Relaxed structures from a DFT study of the reaction Mn* + AlCl3(g) → [1 Al in Mn's place, with 1 Cl adsorbed]* + MnCl2(g) at a top Mn atom (originally bonded to 5 O) on bare MnO(100)

They can include metastable forms and reference structures, such as a clean host or a free molecule. Learned potentials proposed many of the starting structures, and made any amorphous part.

A slab (AlClMn55O56, net moment 5 μB), relaxed in r2SCAN+rVV10 with the first 28 atoms held:
113
Lattice="11.2559 0 0 -4.0993 12.0233 0 0 0 27.5" pbc="T T F"
Mn 9.128 0.386 6.017
O 6.982 0.799 6
Mn 4.816 1.245 6.017
O 2.669 1.659 6.001
Mn 0.503 2.103 6.017
O 9.612 2.517 6
Mn 7.446 2.962 6.017
O 5.299 3.377 6.001
Mn 3.133 3.821 6.017
O 0.987 4.235 6
Mn -1.179 4.68 6.017
O 7.929 5.094 6.001
Mn 5.764 5.538 6.017
O 3.617 5.953 6
Mn 1.45 6.398 6.017
O -0.696 6.812 6.001
Mn 8.394 7.256 6.017
O 6.247 7.67 6
Mn 4.081 8.115 6.016
O 1.934 8.53 6.001
Mn -0.232 8.974 6.017
O -2.378 9.388 6
Mn 6.711 9.833 6.017
O 4.565 10.247 6.001
Mn 2.399 10.691 6.017
O 0.252 11.105 6
Mn -1.914 11.551 6.016
O -4.061 11.965 6.001
O 9.177 0.317 8.201
Mn 7.017 0.743 8.177
O 4.851 1.178 8.189
Mn 2.694 1.615 8.183
O 0.529 2.028 8.194
Mn 9.646 2.458 8.186
O 7.496 2.884 8.195
Mn 5.336 3.327 8.18
O 3.176 3.758 8.179
Mn 1.029 4.171 8.169
O -1.13 4.61 8.187
Mn 7.963 5.036 8.177
O 5.811 5.474 8.185
Mn 3.67 5.895 8.179
O 1.497 6.329 8.177
Mn -0.66 6.761 8.172
O 8.448 7.186 8.185
Mn 6.284 7.607 8.173
O 4.133 8.047 8.186
Mn 1.974 8.479 8.167
O -0.187 8.914 8.172
Mn -2.351 9.334 8.174
O 6.747 9.761 8.184
Mn 4.6 10.197 8.179
O 2.443 10.625 8.18
Mn 0.286 11.066 8.165
O -1.872 11.489 8.184
Mn -4.027 11.91 8.179
O 1.086 4.133 10.349
Mn -1.106 4.492 10.349
Mn 1.579 6.273 10.333
O 2.011 8.454 10.347
Mn -0.159 8.916 10.341
O -2.324 9.295 10.349
Mn 9.202 0.275 10.413
O 7.031 0.661 10.369
Mn 4.884 1.162 10.381
O 2.717 1.566 10.387
Mn 0.564 1.998 10.416
Mn 7.552 2.841 10.389
O 5.336 3.295 10.36
Mn 3.212 3.725 10.392
O 8.019 4.983 10.362
Mn 5.909 5.397 10.421
O 3.716 5.875 10.384
O -0.597 6.773 10.388
Mn 8.456 7.104 10.38
O 6.334 7.561 10.384
Mn 4.162 8.008 10.38
Mn 6.795 9.705 10.38
O 4.636 10.137 10.395
Mn 2.474 10.573 10.382
O 0.298 11.015 10.378
Mn -1.849 11.445 10.379
O -3.997 11.847 10.397
O 9.69 2.391 10.459
Al -0.578 6.722 12.261
O 7.428 2.699 12.448
O -0.919 4.902 12.38
Mn 7.051 0.626 12.535
Mn 1.058 4.146 12.541
Mn 3.819 5.815 12.546
O 1.297 6.35 12.472
O 8.795 7.075 12.515
Mn 6.394 7.486 12.542
Mn 1.997 8.366 12.532
O -0.195 8.584 12.498
Mn -2.254 9.204 12.545
Mn 0.336 11.011 12.536
Mn -3.923 11.745 12.547
O 9.263 0.123 12.588
O 4.818 1.106 12.552
Mn 2.741 1.543 12.56
O 0.635 1.946 12.576
Mn 5.418 3.234 12.555
O 3.26 3.796 12.57
O 5.994 5.44 12.585
O 4.131 7.916 12.567
O 6.817 9.56 12.572
Mn 4.676 10.043 12.556
O 2.41 10.535 12.566
O -1.802 11.328 12.569
Mn 9.705 2.194 12.788
Mn 8.216 4.84 12.762
Cl 9.167 3.471 14.768

A slab (AlClMn55O56, net moment 5 μB), relaxed in r2SCAN+rVV10 with the first 28 atoms held:
113
Lattice="11.2559 0 0 -4.0993 12.0233 0 0 0 27.5" pbc="T T F"
Mn 9.128 0.386 6.017
O 6.982 0.799 6
Mn 4.816 1.245 6.017
O 2.669 1.659 6.001
Mn 0.503 2.103 6.017
O 9.612 2.517 6
Mn 7.446 2.962 6.017
O 5.299 3.377 6.001
Mn 3.133 3.821 6.017
O 0.987 4.235 6
Mn -1.179 4.68 6.017
O 7.929 5.094 6.001
Mn 5.764 5.538 6.017
O 3.617 5.953 6
Mn 1.45 6.398 6.017
O -0.696 6.812 6.001
Mn 8.394 7.256 6.017
O 6.247 7.67 6
Mn 4.081 8.115 6.016
O 1.934 8.53 6.001
Mn -0.232 8.974 6.017
O -2.378 9.388 6
Mn 6.711 9.833 6.017
O 4.565 10.247 6.001
Mn 2.399 10.691 6.017
O 0.252 11.105 6
Mn -1.914 11.551 6.016
O -4.061 11.965 6.001
O 9.175 0.318 8.201
Mn 7.017 0.743 8.177
O 4.852 1.178 8.189
Mn 2.695 1.616 8.184
O 0.531 2.029 8.195
Mn 9.646 2.456 8.186
O 7.499 2.883 8.194
Mn 5.338 3.326 8.179
O 3.179 3.758 8.18
Mn 1.03 4.172 8.17
O -1.129 4.608 8.187
Mn 7.963 5.036 8.177
O 5.811 5.473 8.185
Mn 3.67 5.897 8.179
O 1.496 6.333 8.178
Mn -0.662 6.759 8.173
O 8.446 7.188 8.185
Mn 6.282 7.608 8.174
O 4.133 8.048 8.186
Mn 1.975 8.481 8.168
O -0.187 8.913 8.173
Mn -2.351 9.334 8.174
O 6.745 9.763 8.185
Mn 4.599 10.197 8.179
O 2.441 10.628 8.18
Mn 0.284 11.065 8.164
O -1.874 11.492 8.184
Mn -4.029 11.91 8.179
Mn -1.113 4.488 10.35
Mn 1.573 6.266 10.337
O 2.003 8.446 10.348
Mn -0.165 8.911 10.341
Mn 9.196 0.271 10.413
O 7.025 0.656 10.368
Mn 4.878 1.156 10.38
O 2.709 1.559 10.387
Mn 0.557 1.992 10.416
Mn 7.546 2.837 10.388
O 5.327 3.289 10.361
Mn 3.205 3.719 10.393
O 1.078 4.127 10.35
O 8.013 4.978 10.361
Mn 5.903 5.392 10.419
O 3.71 5.868 10.384
O -0.606 6.768 10.389
Mn 8.449 7.1 10.379
O 6.327 7.557 10.385
Mn 4.155 8.002 10.382
O -2.331 9.29 10.35
Mn 6.788 9.701 10.381
O 4.63 10.13 10.395
Mn 2.468 10.566 10.382
O 0.292 11.008 10.38
Mn -1.855 11.439 10.38
O -4.004 11.84 10.397
O 9.684 2.387 10.461
Al -0.588 6.716 12.262
O 7.418 2.694 12.448
O -0.929 4.896 12.381
Mn 7.043 0.622 12.534
Mn 1.049 4.14 12.543
Mn 3.816 5.808 12.547
O 1.286 6.343 12.474
O 8.785 7.072 12.514
Mn 6.39 7.48 12.543
Mn 1.99 8.358 12.533
O -0.203 8.578 12.498
Mn -2.261 9.201 12.546
Mn 0.331 11.003 12.536
Mn -3.931 11.741 12.547
O 9.256 0.117 12.589
O 4.81 1.098 12.552
Mn 2.734 1.535 12.561
O 0.629 1.943 12.576
Mn 5.41 3.227 12.553
O 3.255 3.791 12.57
O 5.991 5.435 12.584
O 4.121 7.907 12.567
O 6.808 9.554 12.572
Mn 4.668 10.037 12.556
O 2.405 10.527 12.566
O -1.812 11.32 12.569
Mn 9.697 2.189 12.787
Mn 8.205 4.832 12.763
Cl 9.161 3.462 14.769

A slab (AlClMn55O56, net moment 5 μB), relaxed in r2SCAN+rVV10 with the first 28 atoms held:
113
Lattice="11.2559 0 0 -4.0993 12.0233 0 0 0 27.5" pbc="T T F"
Mn 9.128 0.386 6.017
O 6.982 0.799 6
Mn 4.816 1.245 6.017
O 2.669 1.659 6.001
Mn 0.503 2.103 6.017
O 9.612 2.517 6
Mn 7.446 2.962 6.017
O 5.299 3.377 6.001
Mn 3.133 3.821 6.017
O 0.987 4.235 6
Mn -1.179 4.68 6.017
O 7.929 5.094 6.001
Mn 5.764 5.538 6.017
O 3.617 5.953 6
Mn 1.45 6.398 6.017
O -0.696 6.812 6.001
Mn 8.394 7.256 6.017
O 6.247 7.67 6
Mn 4.081 8.115 6.016
O 1.934 8.53 6.001
Mn -0.232 8.974 6.017
O -2.378 9.388 6
Mn 6.711 9.833 6.017
O 4.565 10.247 6.001
Mn 2.399 10.691 6.017
O 0.252 11.105 6
Mn -1.914 11.551 6.016
O -4.061 11.965 6.001
O 9.166 0.306 8.189
Mn 7.012 0.743 8.182
O 4.851 1.175 8.188
Mn 2.695 1.602 8.183
O 0.539 2.025 8.183
Mn 9.642 2.45 8.173
O 7.489 2.887 8.188
Mn 5.335 3.32 8.178
O 3.181 3.749 8.187
Mn 1.024 4.166 8.167
O -1.135 4.611 8.179
Mn 7.961 5.032 8.173
O 5.808 5.475 8.19
Mn 3.658 5.891 8.172
O 1.492 6.323 8.169
Mn -0.665 6.758 8.169
O 8.436 7.188 8.191
Mn 6.273 7.616 8.179
O 4.131 8.036 8.191
Mn 1.973 8.478 8.174
O -0.194 8.901 8.181
Mn -2.35 9.342 8.177
O 6.745 9.753 8.191
Mn 4.596 10.187 8.18
O 2.438 10.625 8.185
Mn 0.285 11.057 8.17
O -1.869 11.487 8.188
Mn -4.028 11.9 8.182
O 1.047 4.106 10.345
Mn -1.109 4.511 10.347
Mn 1.573 6.262 10.325
O 1.993 8.432 10.344
Mn 9.196 0.237 10.386
O 7.036 0.694 10.379
Mn 4.885 1.136 10.383
O 2.732 1.564 10.397
Mn 0.572 1.979 10.391
O 9.669 2.392 10.377
Mn 7.522 2.852 10.398
O 5.367 3.271 10.374
Mn 3.209 3.702 10.393
O 8.011 4.985 10.357
Mn 5.866 5.422 10.393
O 3.676 5.839 10.384
O -0.582 6.703 10.395
Mn 8.426 7.142 10.36
Mn 4.169 7.988 10.394
Mn -0.17 8.89 10.358
O -2.314 9.298 10.364
Mn 6.792 9.673 10.401
O 4.613 10.124 10.385
Mn 2.464 10.558 10.391
O 0.305 11.009 10.382
Mn -1.856 11.423 10.406
O -3.998 11.867 10.371
O 6.311 7.556 10.458
Al -0.575 6.684 12.27
O 8.839 7.012 12.426
Mn 9.676 2.217 12.549
Mn 1.04 4.112 12.537
O -0.939 4.823 12.483
O 5.848 5.293 12.518
Mn 3.757 5.75 12.545
O 1.29 6.327 12.477
Mn 1.988 8.351 12.542
O -0.238 8.565 12.504
O 6.86 9.751 12.515
Mn 0.323 10.96 12.548
O 9.107 0.135 12.556
Mn 7.043 0.585 12.55
O 4.997 1.182 12.568
Mn 2.791 1.548 12.564
O 0.485 1.889 12.569
O 7.704 2.874 12.563
Mn 5.503 3.226 12.552
O 3.119 3.699 12.569
Mn 8.122 4.999 12.588
O 4.101 7.911 12.557
Mn -2.338 9.12 12.614
Mn 4.693 10.047 12.558
O 2.355 10.48 12.561
O -1.703 11.447 12.578
Mn -3.908 11.783 12.551
Mn 6.224 7.478 12.789
Cl 6.9 7.469 14.991

A slab (AlClMn55O56, net moment 5 μB), relaxed in r2SCAN+rVV10 with the first 28 atoms held:
113
Lattice="11.2559 0 0 -4.0993 12.0233 0 0 0 27.5" pbc="T T F"
Mn 9.128 0.386 6.017
O 6.982 0.799 6
Mn 4.816 1.245 6.017
O 2.669 1.659 6.001
Mn 0.503 2.103 6.017
O 9.612 2.517 6
Mn 7.446 2.962 6.017
O 5.299 3.377 6.001
Mn 3.133 3.821 6.017
O 0.987 4.235 6
Mn -1.179 4.68 6.017
O 7.929 5.094 6.001
Mn 5.764 5.538 6.017
O 3.617 5.953 6
Mn 1.45 6.398 6.017
O -0.696 6.812 6.001
Mn 8.394 7.256 6.017
O 6.247 7.67 6
Mn 4.081 8.115 6.016
O 1.934 8.53 6.001
Mn -0.232 8.974 6.017
O -2.378 9.388 6
Mn 6.711 9.833 6.017
O 4.565 10.247 6.001
Mn 2.399 10.691 6.017
O 0.252 11.105 6
Mn -1.914 11.551 6.016
O -4.061 11.965 6.001
O 9.182 0.309 8.188
Mn 7.019 0.742 8.182
O 4.855 1.175 8.201
Mn 2.705 1.606 8.189
O 0.55 2.031 8.185
Mn 9.648 2.448 8.167
O 7.491 2.891 8.176
Mn 5.331 3.315 8.179
O 3.186 3.755 8.188
Mn 1.03 4.176 8.169
O -1.133 4.607 8.162
Mn 7.957 5.033 8.162
O 5.799 5.47 8.179
Mn 3.646 5.902 8.176
O 1.483 6.335 8.186
Mn -0.666 6.763 8.168
O 8.43 7.186 8.176
Mn 6.259 7.621 8.17
O 4.111 8.047 8.194
Mn 1.965 8.482 8.184
O -0.195 8.913 8.196
Mn -2.347 9.345 8.175
O 6.749 9.76 8.177
Mn 4.597 10.188 8.176
O 2.429 10.629 8.196
Mn 0.284 11.068 8.185
O -1.855 11.49 8.194
Mn -4.011 11.904 8.183
O 1.069 4.142 10.345
Mn -1.099 4.495 10.312
O 7.979 4.966 10.337
Mn 8.43 7.149 10.331
O -2.348 9.296 10.346
Mn 9.209 0.242 10.384
O 7.068 0.74 10.355
Mn 4.894 1.115 10.417
O 2.737 1.575 10.4
Mn 0.589 1.985 10.388
O 9.695 2.403 10.375
Mn 7.516 2.847 10.376
O 5.363 3.278 10.395
Mn 3.201 3.72 10.395
Mn 5.84 5.413 10.367
O 3.682 5.864 10.382
Mn 1.553 6.301 10.374
O -0.679 6.639 10.387
O 6.294 7.548 10.381
Mn 4.107 8.016 10.425
O 1.97 8.435 10.39
Mn -0.142 8.904 10.375
Mn 6.789 9.708 10.38
O 4.659 10.123 10.365
Mn 2.462 10.551 10.394
Mn -1.809 11.428 10.428
O -3.978 11.858 10.379
O 0.313 11.016 10.48
Al -0.684 6.638 12.259
O -0.347 8.455 12.399
O 2.641 10.682 12.447
O 9.365 0.2 12.549
Mn 7.17 0.659 12.54
Mn 9.758 2.285 12.536
Mn 1.065 4.158 12.542
O -1.049 4.783 12.477
Mn 8.076 4.896 12.516
O 1.179 6.288 12.506
O 8.67 7.006 12.483
Mn 6.401 7.471 12.528
Mn 4.634 10.015 12.545
Mn -3.947 11.729 12.549
O 4.859 1.173 12.599
Mn 2.721 1.543 12.569
O 0.619 2.062 12.565
O 7.655 2.76 12.568
Mn 5.397 3.226 12.558
O 3.257 3.8 12.571
O 5.95 5.383 12.56
Mn 3.806 5.811 12.559
O 4.05 7.869 12.585
Mn -2.256 9.221 12.557
O 6.788 9.539 12.568
O -1.861 11.398 12.587
Mn 1.842 8.361 12.781
Mn 0.44 11.096 12.787
Cl 0.984 9.751 14.752

A slab (AlClMn55O56, net moment 5 μB), relaxed in r2SCAN+rVV10 with the first 28 atoms held:
113
Lattice="11.2559 0 0 -4.0993 12.0233 0 0 0 27.5" pbc="T T F"
Mn 9.128 0.386 6.017
O 6.982 0.799 6
Mn 4.816 1.245 6.017
O 2.669 1.659 6.001
Mn 0.503 2.103 6.017
O 9.612 2.517 6
Mn 7.446 2.962 6.017
O 5.299 3.377 6.001
Mn 3.133 3.821 6.017
O 0.987 4.235 6
Mn -1.179 4.68 6.017
O 7.929 5.094 6.001
Mn 5.764 5.538 6.017
O 3.617 5.953 6
Mn 1.45 6.398 6.017
O -0.696 6.812 6.001
Mn 8.394 7.256 6.017
O 6.247 7.67 6
Mn 4.081 8.115 6.016
O 1.934 8.53 6.001
Mn -0.232 8.974 6.017
O -2.378 9.388 6
Mn 6.711 9.833 6.017
O 4.565 10.247 6.001
Mn 2.399 10.691 6.017
O 0.252 11.105 6
Mn -1.914 11.551 6.016
O -4.061 11.965 6.001
O 9.168 0.31 8.189
Mn 7.014 0.744 8.179
O 4.856 1.182 8.193
Mn 2.7 1.598 8.186
O 0.546 2.031 8.18
Mn 9.648 2.451 8.171
O 7.491 2.888 8.186
Mn 5.338 3.327 8.179
O 3.189 3.754 8.187
Mn 1.031 4.168 8.162
O -1.129 4.615 8.177
Mn 7.961 5.033 8.17
O 5.808 5.485 8.192
Mn 3.663 5.898 8.17
O 1.499 6.327 8.166
Mn -0.661 6.764 8.166
O 8.436 7.188 8.19
Mn 6.274 7.624 8.179
O 4.131 8.039 8.196
Mn 1.971 8.486 8.178
O -0.19 8.903 8.188
Mn -2.343 9.347 8.176
O 6.743 9.757 8.189
Mn 4.597 10.192 8.181
O 2.433 10.628 8.186
Mn 0.283 11.059 8.174
O -1.864 11.491 8.189
Mn -4.021 11.902 8.181
O 1.072 4.11 10.342
Mn -1.09 4.514 10.334
O 8.018 4.987 10.344
Mn 1.587 6.273 10.312
Mn 8.439 7.16 10.347
Mn 9.205 0.249 10.385
O 7.033 0.706 10.376
Mn 4.888 1.15 10.388
O 2.752 1.574 10.398
Mn 0.589 1.986 10.385
O 9.681 2.403 10.374
Mn 7.53 2.853 10.391
O 5.384 3.302 10.39
Mn 3.225 3.711 10.384
Mn 5.872 5.447 10.408
O 3.69 5.859 10.391
O -0.555 6.705 10.39
Mn 4.172 8.018 10.4
O 1.991 8.445 10.358
Mn -0.191 8.904 10.384
O -2.313 9.299 10.355
Mn 6.822 9.68 10.391
O 4.598 10.144 10.379
Mn 2.456 10.575 10.394
O 0.3 11.019 10.391
Mn -1.856 11.405 10.429
O -3.983 11.892 10.361
O 6.31 7.564 10.467
Al -0.555 6.674 12.259
O 8.846 6.953 12.386
Mn 9.685 2.226 12.546
Mn 1.067 4.103 12.527
O -0.892 4.813 12.474
Mn 8.162 4.971 12.54
Mn 3.728 5.779 12.539
O 1.326 6.339 12.475
Mn 1.985 8.371 12.544
O -0.269 8.544 12.533
O 6.829 9.811 12.457
Mn 4.705 10.085 12.544
Mn -3.873 11.797 12.544
O 9.082 0.167 12.552
Mn 7.034 0.603 12.552
O 5.016 1.213 12.571
Mn 2.814 1.56 12.564
O 0.495 1.898 12.566
O 7.714 2.904 12.562
Mn 5.497 3.265 12.561
O 3.152 3.711 12.573
O 5.858 5.363 12.57
O 4.128 7.929 12.589
O 2.334 10.482 12.568
Mn 0.309 10.96 12.559
O -1.687 11.488 12.593
Mn 6.226 7.49 12.787
Mn -2.396 9.026 12.809
Cl 7.419 8.054 14.815
